First-principles data

With r²SCAN, we obtain for a neutral Ir vacancy defect in Fe-Ir compound Fe3Ir [R-3m] (32-atom cell) a mean outward shift of the defect site's first shell of neighbours of -0.107 Å and a largest shift of a host atom of 0.110 Å.